Computed values

| formula | theory | remark | d_min(Sn-C) to the leaving ligand in the reactant [Å] | longest Sn-C bond length to the leaving ligand in the reactant [Å] | cumulative Wiberg-Mayer bond order of the leaving ligand to the remaining fragment | atoms-in-molecules (AIM) charge on the leaving ligand in the reactant [e] | electronic dissociation energy to frozen fragments [kJ mol⁻¹] |
|---|---|---|---|---|---|---|---|
| gas-phase reaction SnH2(C2H4) → SnH2 + C2H4 | PBE0-D3(BJ) | - | 2.502 | 2.699 | 0.71 | 0.00 | 80 |
| gas-phase reaction SnCl2(C2H4) → SnCl2 + C2H4 | PBE0-D3(BJ) | a ligand is only loosely held | 2.902 | 3.003 | 0.27 | 0.08 | 43 |